Formula, Symmetry, Functional, Remark, top zone-centre optical mode [cm⁻¹]
CaCdS3Zn, P3m1, PBEsol+D3, without LO-TO splitting, 358